Task: estimate the r2SCAN-D4//ωB97X-D3(BJ) result for gaseous SiCl3Br (name: bromotrichlorosilane) (remark: not checked against measurements).
Answer: adiabatic electron affinity EA_ad 1.06 eV and vertical electron detachment energy of the anion 2.90 eV

Task: estimate the CCSD(T)//ωB97X-D3(BJ) result for gaseous BH3(OH2) (name: aquatrihydridoboron) (remark: not checked against measurements; the ion is at best metastable; a dipole-bound anion wouldn't show in this basis).
Answer: EA (adiabatic, anion made up of loosely associated fragments) 0.01 eV

Task: estimate the r2SCAN-D4//ωB97X-D3(BJ) result for gaseous ZnEt2(NHMe2) (name: (dimethylamine)diethylzinc) (remark: not checked against measurements; the ion is at best metastable; a dipole-bound anion wouldn't show in this basis).
Answer: EA (adiabatic, anion made up of loosely associated fragments) -0.57 eV

Q: What does r2SCAN-D4//ωB97X-D3(BJ) give for gaseous [LiH]2 (name: lithium hydride dimer) (remark: not checked against measurements; the ion is at best metastable)?
A: The EA (adiabatic, to the rearranged anion) is 0.14 eV and the VDE of the anion after isomerisation is 1.09 eV.

Q: What does ωB97M-V//ωB97X-D3(BJ) give for gaseous SiMe2 (name: dimethylsilicon)?
A: The adiabatic electron affinity EA_ad is 0.32 eV.

Task: estimate the ωB97M-V//ωB97X-D3(BJ) result for gaseous SiH(NsBu2) (name: (di-sec-butylamido)hydridosilicon) (remark: not checked against measurements; more diffuse functions might bind the anion more).
Answer: adiabatic electron affinity EA_ad 0.06 eV and vertical electron detachment energy of the anion 0.17 eV

Q: What does PBE0-D3(BJ)//ωB97X-D3(BJ) give for gaseous ZrF4(NMe3) (name: tetrafluoro(trimethylamine)zirconium) (remark: not checked against measurements; the ion is at best metastable; a dipole-bound anion wouldn't show in this basis)?
A: The adiabatic electron affinity EA_ad is -0.16 eV.

Task: estimate the r2SCAN-D4//ωB97X-D3(BJ) result for gaseous SiMe(OEt) (name: ethoxo(methyl)silicon) (remark: not checked against measurements; more diffuse functions might bind the anion more; the ion is at best metastable).
Answer: adiabatic electron affinity EA_ad 0.30 eV and vertical electron detachment energy of the anion 0.42 eV

Task: estimate the B2GP-PLYP-D3(BJ)//ωB97X-D3(BJ) result for gaseous SeH(vinyl) (name: hydrido(vinyl)selenium) (remark: not checked against measurements; the ion is at best metastable).
Answer: adiabatic electron affinity EA_ad -0.80 eV and vertical electron detachment energy of the anion 1.07 eV

Task: estimate the ωB97M-V//ωB97X-D3(BJ) result for gaseous Ir(O2CH)2 (name: bis(formato)iridium) (remark: not checked against measurements; a ground state's spin is unsure).
Answer: adiabatic electron affinity EA_ad 1.46 eV and vertical electron detachment energy of the anion 1.56 eV

Q: What does ωB97M-V//ωB97X-D3(BJ) give for gaseous C6F14 (name: perfluorohexane) (remark: not checked against measurements)?
A: The adiabatic electron affinity with substantial bond lengthening in the anion is 0.11 eV and the VDE of the anion (substantial bond elongation) is 3.19 eV.

Q: What does B2GP-PLYP-D3(BJ)//ωB97X-D3(BJ) give for gaseous PbMe4 (name: tetramethyllead) (remark: not checked against measurements; the ion is at best metastable)?
A: The adiabatic electron affinity EA_ad is -0.30 eV and the vertical electron detachment energy of the anion is 0.95 eV.

Q: What does ωB97M-V//ωB97X-D3(BJ) give for gaseous TiCl(OMe)2 (name: chlorodimethoxotitanium) (remark: not checked against measurements; a ground state's spin is unsure)?
A: The adiabatic electron affinity EA_ad is 0.62 eV and the vertical electron detachment energy of the anion is 1.07 eV.

Task: estimate the B2GP-PLYP-D3(BJ)//ωB97X-D3(BJ) result for gaseous Si(NHSiMe3) (name: (trimethylsilylamido)silicon) (remark: not checked against measurements; a ground state's spin is unsure).
Answer: adiabatic electron affinity EA_ad 0.25 eV and vertical electron detachment energy of the anion 0.42 eV

Task: estimate the ωB97M-V//ωB97X-D3(BJ) result for gaseous C4H2F3 (SMILES F[C]1C=CC1(F)F) (remark: not checked against measurements).
Answer: adiabatic electron affinity EA_ad 1.12 eV

Task: estimate the CCSD(T)//ωB97X-D3(BJ) result for gaseous WOBr (name: bromooxotungsten) (remark: not checked against measurements; a ground state's spin is unsure).
Answer: adiabatic electron affinity EA_ad 1.92 eV and vertical electron detachment energy of the anion 1.99 eV

Q: What does B2GP-PLYP-D3(BJ)//ωB97X-D3(BJ) give for gaseous SiMe3(OAc) (name: (acetato)trimethylsilane) (remark: not checked against measurements; the ion is at best metastable)?
A: The adiabatic electron affinity EA_ad is -1.01 eV and the vertical electron detachment energy of the anion is 1.18 eV.

Q: What does ωB97M-V//ωB97X-D3(BJ) give for gaseous RuCp(allyl)(CO) (name: (allyl)(carbonyl)(cyclopentadienyl)ruthenium) (remark: not checked against measurements; the ion is at best metastable)?
A: The EA (adiabatic, to the rearranged anion) is -0.11 eV and the VDE of the anion after isomerisation is 1.89 eV.

Task: estimate the ωB97M-V//ωB97X-D3(BJ) result for gaseous LaMe(OH) (name: hydroxo(methyl)lanthanum) (remark: not checked against measurements).
Answer: adiabatic electron affinity EA_ad 0.68 eV

Q: What does PBE0-D3(BJ)//ωB97X-D3(BJ) give for gaseous RuI4 (name: ruthenium tetraiodide) (remark: not checked against measurements; a ground state's spin is unsure)?
A: The adiabatic electron affinity EA_ad is 3.70 eV.

Q: What does PBE0-D3(BJ)//ωB97X-D3(BJ) give for gaseous Fe(C4H6) (name: (butadiene)iron) (remark: not checked against measurements; a ground state's spin is unsure)?
A: The adiabatic electron affinity EA_ad is 0.48 eV and the vertical electron detachment energy of the anion is 0.54 eV.

Task: estimate the ωB97M-V//ωB97X-D3(BJ) result for gaseous GeMe2(CH2Ph) (name: (benzyl)dimethylgermanium) (remark: not checked against measurements).
Answer: adiabatic electron affinity EA_ad 1.51 eV

Q: What does B2GP-PLYP-D3(BJ)//ωB97X-D3(BJ) give for gaseous CF2Cl2 (name: dichlorodifluoromethane) (remark: not checked against measurements)?
A: The adiabatic electron affinity with substantial bond lengthening in the anion is 0.70 eV and the VDE of the anion (substantial bond elongation) is 3.01 eV.

Q: What does CCSD(T)//ωB97X-D3(BJ) give for gaseous Si(nPr)Cl (name: chloro(propyl)silicon)?
A: The adiabatic electron affinity EA_ad is 0.93 eV.